olivine-type LiCdPO4, -2.25% uniaxial strain along [100]
functional: PBEsol
calculated smallest valence-to-conduction band gap at the same k-point: 3.373 eV

1T-hafnium disulfide, -3% biaxial strain in the (0001) plane, other dimensions held
functional: GW (G0W0 from PBE)
calculated smallest valence-to-conduction band gap at the same k-point: 2.437 eV

TlNbO4 [Cmmm]
functional: GW (G0W0 from LDA)
calculated smallest valence-to-conduction band gap at the same k-point: 2.501 eV

LiC [Immm], +3% biaxial strain in the (010) plane, other dimensions held
functional: HSE06@PBE
calculated smallest valence-to-conduction band gap at the same k-point: 4.710 eV